Computed values

a-InGaZnO₄ cooled at a rate of 3 × 10¹² K/s, In atom (neighbours O at 2.09, 2.12, 2.15, 2.17 and 2.21 Å; nearest metal Ga at 3.00 Å; 2.11 Å from the defect) at an O vacancy (charge +1; the missing O was bonded to 1 In, 1 Ga and 2 Zn; nearest metals Ga at 1.6 Å, In at 2.1 Å, Zn at 2.5 Å, Zn at 2.5 Å and Zn at 3.7 Å) by r2SCAN meta-GGA (remark: not checked against measurements; a learned potential made the glass; this method's Ga and In couplings were 30 to 70% too small in two measured radicals; the isotropic part lacks core polarization; this form is never the stable one in HSE06) -> isotropic ¹¹⁵In hyperfine coupling 296 MHz, principal ¹¹⁵In hyperfine value (smallest in size) 277 MHz, principal ¹¹⁵In hyperfine value (middle in size) 278 MHz, principal ¹¹⁵In hyperfine value (largest in size) 334 MHz